Simulation summary

(100) β-plumbous oxide surface
functional: r2SCAN
surface energy: 0.06 J/m²

(110) orthorhombic CaGeWO₆ surface (Pna2₁, orthorhombic)
functional: r2SCAN
surface energy: 1.06 J/m²

VS (P63/mmc), (10-10) surface
functional: r2SCAN
surface energy: 1.22 J/m²

Y2RuIr3 (R-3m), (10-14) surface
functional: r2SCAN
surface energy: 2.20 J/m²

(001) triclinic Sn(AsO₄)(OH)·H₂O surface (P1̄, triclinic)
functional: r2SCAN
surface energy: 0.33 J/m²

(011) orthorhombic SrNd₃Os₄Si₁₂ surface (Imm2, orthorhombic)
functional: r2SCAN
surface energy: 1.46 J/m²

(112) orthorhombic NbPtAl surface (Cmcm, orthorhombic)
functional: r2SCAN
surface energy: 2.24 J/m²

(001) monoclinic Ba₄MnCu₄Al surface (P2/m, monoclinic)
functional: r2SCAN+rVV10
surface energy: 0.32 J/m²

(311) orthorhombic Ba₂SrAs₄ surface (Fdd2, orthorhombic)
functional: r2SCAN+rVV10
remark: may be polar
surface energy: 0.66 J/m²

(21̄0) triclinic Be₈Ge₈P₁₅N surface (P1, triclinic)
functional: r2SCAN
remark: may be polar
surface energy: 1.15 J/m²

(202̄1) hexagonal Ni₆Ge₂Si surface (P6̄2m, hexagonal), spin polarisation off
functional: r2SCAN
surface energy: 1.89 J/m²

(101̄8) trigonal Al₂SiS₂ surface (P3̄m1, trigonal)
functional: r2SCAN+D4
remark: may be polar
surface energy: 0.78 J/m²

(100) brannerite-type zinc metavanadate surface (C2/m, monoclinic)
functional: r2SCAN
surface energy: 0.68 J/m²

Zn9B2N8 (P213), (100) surface
functional: r2SCAN
remark: perhaps lowered by a distortion
surface energy: 1.10 J/m²

(110) L21 Pd₂TiAl surface
functional: r2SCAN
surface energy: 1.58 J/m²

TlMg6Zn7Te7Se7 (R3), (11-20) surface
functional: r2SCAN
surface energy: 0.44 J/m²